DD-PBE0 on HSE06 geometries predicts that the (Ga_Si + Ti_Si) complex in 4H-SiC (4H polytype, charge 0, spin 1/2, on the hexagonal site of Si and the quasi-cubic site of Si, about Cs symmetry, nucleus: Ga with 4 C at 1.98 to 2.05 Å, part of the defect, 2.02 Å from the atom with the most spin) (remark: probably depends on the cell's size; the isotropic part lacks core polarization) has an A_iso(⁶⁹Ga) of -97.4 MHz and a dipolar hyperfine coupling T(⁶⁹Ga) (A∥ = A_iso + 2T) of 21.5 MHz. TASK gives an As vacancy near the interface of pseudomorphic In0.5Al0.5As on In0.5Ga0.5As(001) (0.7 Å into the In0.5Ga0.5As from interface 1, at a site bonded to 1 Al + 1 Ga + 2 In) (remark: one site in one model; a metastable level in HSE06; the same calculation in HSE06 missed its lab check) a trap energy E_T − E_V for the +1/0 transition, with respect to the In0.5Ga0.5As valence band of 0.68 eV and a trap energy E_T − E_V for the 0/-1 transition, with respect to the In0.5Ga0.5As valence band of 0.71 eV. rev-vdW-DF2 gives the band of the C-H stretch of CH3 bonded to N (the higher in wavenumber of 2 such; one mode per cell) at the reacting site after the step Zr-O-H* + Hf(NMe2)4 → Zr-O-Hf(NMe2)3* + HNMe2 (earlier: ZrCl4 binds at O-H and loses Cl as HCl, then H2O replaces the grafted group's Cl with OH, releasing HCl (three times)) on low-cristobalite SiO2(101) (single-silanol coverage: 4.9 nm⁻²) (1.6 nm² cell) (remark: such values missed their lab check in r2SCAN+rVV10; the product may have lower forms) a harmonic vibrational frequency of 2934 1/cm. r²SCAN with a full core hole predicts that an O atom (neighbours Ga at 1.88 Å (which has 4 O), Ga at 1.98 Å (4 O), Zn at 2.00 Å (4 O)) in amorphous gallium-zinc oxide (5:1 Ga:Zn) (defect-free, quenched sample 8, 1 eV broadening, energy scale calibrated to ZnO's measured peak) (remark: such values missed their lab check; a learned potential made the glass) has a photon energy at which the O K-edge absorption cross section first reaches 0.25 Mb of 532.47 eV, a center of gravity of the O K-edge absorption from 528 to 548 eV of 538.53 eV, a position of the 1st of 3 absorption peaks at the O K edge of 534.2 eV, an O K-edge photoabsorption peak location (no. 2 of 3) of 538.5 eV and an O K-edge XANES peak position (peak 3 of 3) of 543.7 eV. r2SCAN gives a Ga atom (neighbours O at 1.82, 1.85 and 1.93 Å; nearest metal Ga at 2.61 Å; 3.27 Å from the defect) with the most spin in its sphere at an O vacancy holding one H (charge 0; as H on metal; the missing O was bonded to 3 Ga; nearest metals Ga at 1.5 Å, Ga at 2.0 Å, Ga at 3.0 Å, Ga at 3.2 Å and Ga at 3.3 Å) in amorphous Ga2O3 (remark: not checked against measurements; a learned potential made the glass; this method's Ga and In couplings were 30 to 70% too small in two measured radicals; the isotropic part lacks core polarization; this form is never the stable one in HSE06) an a_iso for ⁶⁹Ga of 2003 MHz, a principal value of A(⁶⁹Ga) with the smallest magnitude of 1937 MHz, a gallium-69 principal hyperfine parameter A of intermediate magnitude of 1940 MHz and a ⁶⁹Ga hyperfine coupling A_zz (largest-magnitude principal value) of 2134 MHz. PBEsol gives hexagonal TaN (P-62m) (ε-phase structure, in tension along [0001], other stresses relaxed) a tensile Cauchy stress σ at a strain of 1% of 5.93 GPa, a tensile Cauchy stress σ at a strain of 2.5% of 14.2 GPa, a tensile Cauchy stress σ at a strain of 5% of 26.7 GPa, a tensile Cauchy stress σ at a strain of 7.5% of 36.6 GPa, a tensile Cauchy stress σ at a strain of 10% of 44.7 GPa and a tensile Cauchy stress σ at a strain of 12.5% of 51.6 GPa. r²SCAN+rVV10 gives an N atom (in C8H25N4Sn; bonded to 2 C and Sn; one of 2 alike) of reacted Sn(NMe2)4 (turned into C8H25N4Sn (with H from the slab, on Hf and O)) on hydroxyl-covered m-HfO2(-111) with terminal OH at 2.3/nm², bridging OH at 2.3/nm² and H2O at 2.3/nm² (coverage 0.76 per nm²) (remark: other products may be lower) a shortest N–C bond of 1.44 Å, a longest N-C bond distance of 1.45 Å, a d(N–Sn) of 2.07 Å and a height z (z = 0 at the top heavy atom of the adsorbate-free surface) of 2.9 Å. RPBE+D4 gives F at the coincidence interface of Cu(111) with two sheets of graphene (one solute atom per 0.66 nm², matched at 12:13 surface cells, rotated by 16.1°, graphene strained by -1.5% and -1.5%) (remark: the same calculation in r2SCAN missed its lab check; an idealized interface, with no sites tried inside the graphene) a Rice-Wang strengthening energy per solute atom (positive = strengthening, negative = embrittling), solute remaining on the Cu surface of -0.72 eV. r2SCAN gives antipolar orthorhombic Pbca ZrO2 (clamped to the polar phase's (101) plane at +2% biaxial strain, in its own lowest orientation) (remark: not checked against measurements) a smallest pseudocubic lattice constant of 5.078 Å, an intermediate pseudocubic lattice constant of 5.173 Å and a largest pseudocubic lattice parameter of 5.303 Å. RPBE on rescaled rev-vdW-DF2 geometries predicts that a single Pd-for-Si substitution in the terminating Co/Si plane of CoSi(100) (remark: the same calculation in rev-vdW-DF2 missed its lab check on pure metals) has an energy of the impurity at this site relative to the same kind of site 4.4 Å deep (negative means more stable here) of -0.79 eV. PBEsol predicts that the Pb solute atom at the (110) surface of cubic Mo (Im-3m) (unreconstructed, with the step along [1-11], on the vicinal (5 4 -1) surface with terraces 11.5 Å wide, one Pb per 8.1 Å of step, with Pb in place of a top-layer Mo atom in the terrace's middle) has a z − z(unrelaxed terrace) of 0.70 Å and a d_min(Pb-Mo) of 2.89 Å. HISS predicts that an S vacancy with added Cl near the interface of amorphous SiO2 on monolayer MoS2 (1.5 Å into the monolayer MoS2 from interface 1) (remark: one site in one model; not checked against measurements) has a ΔE_rxn for passivation against Cl2 molecules at a mid-gap E_F of monolayer MoS2 (negative exothermic) of -2.23 eV and a passivation reaction energy (negative if exothermic) from HCl, releasing 1/2 H2 (Fermi level at mid-gap of monolayer MoS2) of -1.21 eV. harmonic transition-state theory on r²SCAN+rVV10//rev-vdW-DF2 gives Si2Cl6(ad) → 2 SiCl3(ad) on Si-terminated NbSi2(10-12), precovered with 13.7 Si per nm² (1.53 nm² cell) (remark: the same calculation in rev-vdW-DF2 missed its lab check on clean surfaces' barriers; the layer has a lower arrangement that the search missed; DFT didn't follow the whole path; may be too fast, as any rise to the separated fragments isn't counted) a lg(k_fwd/s⁻¹) at 200 °C of 4.1, a lg(k_fwd/s⁻¹) at 300 °C of 5.5, a lg(k_fwd/s⁻¹) at 400 °C of 6.6 and a log10 of the reactive sticking probability at 300 °C of -6.6. rev-vdW-DF2 predicts that Rh(100): cyclo[C(CHCH3)CHCHCHCH]* → cyclo[C(CHCH2)CHCHCHCH]* + H* has a carbon-hydrogen distance in the activated complex (bond being broken) of 1.48 Å, a magnitude of the imaginary frequency at the transition state in the rigid-slab approximation of 840 1/cm, a q_ads(TS), net Bader charge of -0.23 e and a ZPE correction to the forward barrier of -0.16 eV. ωB97X-D3(BJ) predicts that the transition state of the gas-phase ligand exchange Ru(CH3)Cp(CO)2 + SiH3N(CH3)2 → Ru(N(CH3)2)Cp(CO)2 + SiH3CH3 (singlet path) has a d(Si–C) of the forming bond of 2.16 Å and a Mayer bond index for the forming Si-C bond of 0.65. r2SCAN gives the (N_O + Na_Mg) complex in MgO (in its lowest form at each charge) (remark: the supercell may bias an open shell's anisotropy; not checked against measurements) a lowest principal value of the defect elastic dipole, q = +3, Fermi energy at the valence-band maximum (expansion positive) of 19.1 eV, an intermediate principal component of the defect elastic dipole in charge state +3, Fermi energy at the valence-band maximum, positive for a defect that expands the host of 25.0 eV and a largest eigenvalue of the defect force-dipole tensor at charge +3, with the Fermi level at the valence band edge (positive when the defect expands the lattice) of 34.5 eV. RPBE//rev-vdW-DF2 predicts that the surface reaction HCOOH(ads) → HCO(ads) + OH(ads) on CO-covered Ru(10-15) (8.9 CO per nm²) (1.35 nm² cell) (remark: the barrier may be too high, as the path starts above the reactants' lowest state; the layer rearranges into a higher form than its reference, and a lower one may exist; the search may have missed a lower arrangement of the layer) has a TS energy shift, covered minus clean surface, gas-referenced of 1.94 eV. LAK on r²SCAN geometries predicts that an H atom (neighbours Zn at 1.61 Å (which has 3 O), Zn at 1.66 Å (3 O); nearest O at 2.27 and 2.67 Å) at interstitial H (charge -1; as H on metal; nearest metals Zn at 1.6 Å, Zn at 1.7 Å, Zn at 2.4 Å, Zn at 2.5 Å and In at 3.1 Å) in amorphous indium-zinc oxide (1:5 In:Zn) (remark: such values missed their lab check, which had only other elements; a learned potential made the glass; usually not the lowest form at this charge) has a C_Q(²H) of 0.074 MHz and an EFG asymmetry parameter η of 0.50. r2SCAN gives titanium-site vanadium in rhombohedral TiBaO3 an unpaired electron count at charge +1 of 0.0, an unpaired electron count at charge 0 of 1, an unpaired electron count at charge -1 of 2, an unpaired electron count at charge -2 of 3, an on-site magnetic moment of V in the 0 charge state, integrated over the PAW sphere of 0.93 μB and an on-site magnetic moment of V in the -1 charge state, integrated over the PAW sphere of 1.70 μB. DD-PBE0 on HSE06 geometries gives La on Zr's site next to a vacancy of O in ZrSiO4 (I41/amd) (charge +2, spin 1/2, about C1 symmetry, nucleus: O with 1 Si at 1.64 Å and 2 Zr at 2.13 to 2.28 Å, 2.7 Å from the atom with the most spin) (remark: the defect's images may have set the spin's place) a ¹⁷O isotropic hyperfine coupling constant of -5.25 MHz, an anisotropic ¹⁷O hyperfine coupling constant b (A∥ = a + 2b) of -2.34 MHz, a nuclear quadrupole coupling constant of ¹⁷O of 3.19 MHz and a local spin population from Voronoi analysis of 0.012 electrons. r2SCAN predicts that interstitial H near the interface of amorphous SiO2 on β-Ga2O3(-201) (5.2 Å into the β-Ga2O3 from interface 1, bonded to 1 O at charge +1, bonded to 1 Ga at charge -1) (remark: one site in one model; a metastable level in HSE06; the H stays a proton, with its electrons on the stack's own atoms; the same calculation in HSE06 missed its lab check) has a charge transition level (CTL) 0/-1 with the β-Ga2O3 VBM set to zero of 2.29 eV. r2SCAN predicts that V interstitial in a-W2C (relaxed from the largest voids, mean over sites) (remark: not checked against measurements; a learned potential made the glass; the glass settled further at some sites) has a solution energy referenced to bulk V of -0.49 eV. RPBE//rev-vdW-DF2 gives the CH2C(O)CCHC adsorbate on Ir(100) (remark: the same calculation in rev-vdW-DF2 missed its lab check) an energy of formation from CH4(g), H2O(g) and H2(g) of 6.83 eV. r2SCAN gives the (Ca_Ga + S_N) complex in GaN (charge 0, C3v symmetry, local vibrational mode: the 2nd highest of 2, mainly a stretch of Ga-S, degenerate, in a phonon gap) a fraction of the mode's kinetic energy localized on the defect's S atom of 0.72, a squared amplitude of the normalized mass-weighted eigenvector on a Ga atom 2.23 Å from the defect S of 0.17, a squared amplitude of the normalized mass-weighted eigenvector on a Ca atom 2.52 Å from the defect S of 0.05, a squared amplitude of the normalized mass-weighted eigenvector on a Ga atom 2.22 Å from the defect S of 0.02 and a polar angle θ of the displacement relative to c (defect S) of 68 °.